| crystal | symmetry | method | formation energy [eV/atom] |
|---|---|---|---|
| CaCd11Al12As12S12 | R3m | r2SCAN+rVV10 | -0.77 |
| Ca4SnO5 | C2/m | r²SCAN | -2.82 |